Simulation summary

When BaZnGa in P6/mmm is calculated with r2SCAN, the total magnetic moment per atom is 0.0 μB/atom. We ran r2SCAN on rhombohedral Li3Ti4F18 in R-3 (remark: the magnetic order is undecided) and found that its total magnetic moment per atom is 0.0 μB/atom. When cubic TlZn2InF6 in Fm-3m is calculated with PBE0, the total magnetic moment per atom is 0.0 μB/atom. We ran r2SCAN on tetragonal Cs2HgS2 in I4/mmm and found that its total magnetic moment per atom is 0.0 μB/atom. When cubic CrPSe in P2_13 is calculated with PBE, the total magnetic moment per atom is 1.0 μB/atom. We ran r²SCAN+U on rhombohedral Ca2FeSbO6 in R3 and found that its total magnetic moment per atom is 0.0 μB/atom. When MoCl4 in Cmmm is calculated with r²SCAN+rVV10, the total magnetic moment per atom is 0.4 μB/atom. When B2S3 in Cc is calculated with r2SCAN, the total magnetic moment per atom is 0.0 μB/atom. We ran PBE on orthorhombic SmAsS in Pnma (remark: 4f moments left out) and found that its total magnetic moment per atom is 0.0 μB/atom. We ran r²SCAN+rVV10 on monoclinic Rb3YBr6 in P2_1/c and found that its total magnetic moment per atom is 0.0 μB/atom. We ran r²SCAN+rVV10 on trigonal RbLa2F7 in P-3m1 and found that its total magnetic moment per atom is 0.0 μB/atom. When orthorhombic CsFeSe2 in Immm is calculated with PBE, the total magnetic moment per atom is 0.0 μB/atom.